Calculated properties

[r2SCAN meta-GGA] magnesium sesquicarbide (space group C2/m): r2SCAN electronic dielectric constant = 6.48